MgHf2CoIr2Al2 [P-4m2]; r2SCAN + spin-orbit coupling; magnetocrystalline anisotropy K 0.66 MJ/m³; magnetic anisotropy ΔE 0.51 meV per magnetic atom